Computed values

Zn2SeCl2 (P-3m1, #164), lattice fixed to that of Zn2SCl2 by HSE06+D3 → computed smallest direct gap 2.490 eV
ordered WSe1.5Te0.5 (P-6m2, #187) by PET-OMAD-S+D3(BJ) (machine-learned potential) → volume 19.8 Å³ per atom
MgZn5S2Te4 (P3m1, #156) by PBEsol → electron effective mass 0.12 electron masses
TaW4 (R-3m, #166) by LDA → density of states within about 0.2 eV of the Fermi level 0.396 states/eV per atom
Ba2ZnGe (Fm-3m, #225) by PBEsol+SOC (remark: without LO-TO splitting) → highest zone-center phonon 113 cm⁻¹
CaPdAlSi2 (I-4m2, #119), +3.6% biaxial strain parallel to (100) by SevenNet-l3i5 (machine-learned potential) (remark: without LO-TO splitting) → highest zone-center phonon 369 cm⁻¹
Mo2H (C2/m, #12), lattice fixed to that of V2H by HSE06 → density of states within about 0.2 eV of the Fermi level 0.535 states/eV per atom, mean Fermi velocity 6.518 10⁵ m/s
Ga5NPAs3 (Cm, #8) by r2SCAN → mean distance from Ga to its nearest neighbour 2.158 Å
NbRu2CN2 (Amm2, #38) by SevenNet-0 (machine-learned potential) → formation energy 0.02 eV per atom
Pb3Sn2SeTe4 (I4mm, #107), external pressure of 6 GPa by PET-OMat-S (machine-learned potential) → volume 29.7 Å³ per atom
YMn2Ga2C (P4/mmm, #123), under uniaxial strain of -3% in the [100] direction by MACE-MPA-0 (machine-learned potential) → lowest optical phonon at the zone centre (negative if imaginary) -55.26 cm⁻¹
TiFe4Pd (F-43m) by r2SCAN (remark: doubtful) → volume 13.2 Å³ per atom
SrAl2S4 (I422), +1.6% biaxial strain in the (110) plane, other dimensions held by r2SCAN → lowest optical phonon at the zone centre (negative if imaginary) 61.47 cm⁻¹, mean electronic relative permittivity 4.154, long-wavelength refractive index (mean over directions) 2.038
Sr3BeN2O (P4/mmm, #123) by HSE06 → computed smallest direct gap 2.031 eV
YTi2InC (P4/mmm, #123) by PBEsol → formation energy -0.49 eV per atom
ScAgZnAl (F-43m, #216), +1% biaxial strain parallel to (001) by r2SCAN → mean Fermi velocity 8.380 10⁵ m/s, energy relative to the unstrained cell 0.563 meV/atom, mean in-plane stress, positive in tension 0.719 GPa
Mo2Pt2Se7Te (P3m1, #156) by PBEsol+DMFT → largest lasting moment of a d shell in the paramagnet 0.422 μB, largest instantaneous moment of a d shell 1.925 μB
Nb2NiSi2 (Immm, #71) by r2SCAN → density of states within about 0.2 eV of the Fermi level 0.263 states/eV per atom
FeIr2Cd3 (P4/mmm, #123) by MACE-MPA-0 (machine-learned potential) (remark: not the ground state; without LO-TO splitting) → highest zone-center phonon 190 cm⁻¹
Ta2CrIr (P4/mmm), at 16 GPa by MACE-MPA-0 (machine-learned potential) → lowest optical phonon at the zone centre (negative if imaginary) 100.2 cm⁻¹
In2Ga2NSb3 (P3m1, #156) by SCAN+rVV10 → formation energy 0.10 eV per atom
Sc3Rh2 (P-3m1, #164) by mBEEF → formation energy -0.84 eV per atom
In4As3Sb (P3m1) by PBEsol → volume 29.8 Å³ per atom
HfPd2 (Fddd, #70) by r2SCAN+rVV10 (remark: doubtful: it includes the strain energy of another functional's geometry) → formation energy -0.85 eV per atom
KYSe2 (R3m, #160) by r2SCAN (remark: without LO-TO splitting) → highest zone-center phonon 218 cm⁻¹
Sc2CrAuC (P4/mmm, #123), external pressure of 4 GPa by r2SCAN+rVV10 → magnetic moment 0.49 μB per atom
CuAuAl2S4 (I-4) by PBEsol → electron effective mass 0.18 electron masses
LaYAuZn (P4mm, #99) by WC → computed band gap 0.00 eV
NbRuIrMo (Pmmm, #47), lattice fixed to that of NbRuIrCo by mBEEF → density of states within about 0.2 eV of the Fermi level 0.856 states/eV per atom, mean Fermi velocity 6.191 10⁵ m/s
CsNaCd2P2 (P-3m1) by PBEsol → lowest optical phonon at the zone centre (negative if imaginary) 50.36 cm⁻¹
Sr2ZnTe2F2 (P-4m2, #115), +3.6% biaxial strain parallel to (100) by DD-RSH-CAM → computed band gap 2.62 eV
ordered Mg0.5Cd0.5Se (I41/amd, #141) by LDA → formation energy -0.90 eV per atom